Calculated properties

orthorhombic Zn$_{6}$Hg$_{2}$S$_{6}$TeSe [Imm2], (001) plane strained biaxially by -1.6% by HSE06 -> effective mass of electrons 0.15 m0
Al5B2P5As2 [Imm2] by AK13 -> effective mass of electrons 0.43 m0